Computed values

## C₁₃H₁₄N₄O₄ (space group P-1, no. 2)
r²SCAN+rVV10 shifted to the HSE06 gap results
static index of refraction (electronic only): 1.78
high-frequency dielectric constant ε_∞: 3.16
refractive index at 589 nm: 1.83
long-wavelength refractive-index anisotropy: 0.411
birefringence (λ = 589 nm): 0.464
direct absorption onset at α = 1 μm⁻¹: 3.02 eV